[TeF3(OH)(H2O)]⁰(aq), square-pyramidal coordination, total spin zero by B3LYP-D4/C-PCM with 12 explicit outer waters => mean bond length from Te to F 2.041 Å, mean bond length from Te to hydroxide 1.925 Å, mean bond length from Te to water 2.338 Å, number of hydrogen bonds donated to the outer waters 3, number of hydrogen bonds accepted from the outer waters 2